Computed values

r2SCAN+rVV10 with HSE06 band edges predicts that I4/mcm Mo2B(101) on Pnma YFeO3(001) (remark: this method failed a lab check: a barrier's change between two metals on one substrate) has an E$_{c}$ − E$_{F}$ at the interface of 0.89 eV and an E$_{F}$ − E$_{v}$ at the interface of 2.74 eV. r2SCAN+rVV10 with HSE06 band edges predicts that Pmmn Ag3Sn(001) on I-42m Cu2CdGeTe4(001) (remark: this method failed a lab check: a barrier's change between two metals on one substrate) has an E$_{c}$ − E$_{F}$ at the interface of 0.14 eV and an E$_{F}$ − E$_{v}$ at the interface of 0.38 eV.